DFT results

An indium-on-gallium substitution in AgGaGeSe₄ [I-4] (1 out of 5) was studied in HSE06, where its unit cell dimension a equals 5.862 angstrom, its lattice constant c equals 10.60 angstrom, its avg. dopant–NN distance (4 neighbors) equals 2.600 angstrom and its atomic volume change ΔΩ/Ω0 equals 0.914 %.
Within r2SCAN, the (100) surface of Co2AgCu [I4/mmm] (8.9 Å film) is found to have a largest on-site spin moment of 2.052 Bohr magnetons.
A titanium-on-bismuth substitution in lithium yttrium bismuth telluride Li₂YBiTe₄ [P2/m] (1 out of 4) was studied in r2SCAN, where its unit cell dimension a equals 7.506 angstrom, its lattice constant b equals 4.344 angstrom, its lattice constant c equals 7.526 angstrom, its avg. dopant–NN distance (6 neighbors) equals 2.913 angstrom and its atomic volume change ΔΩ/Ω0 equals -2.208 %.
Within PBEsol, a neutral indium vacancy defect (site 2 of 2) in indium gallium aluminum antimonide InGaAlSb₃ [Pm] (48-atom supercell, referenced to the pure elements) (remark: doubtful) is found to have an E_f of 1.53 eV.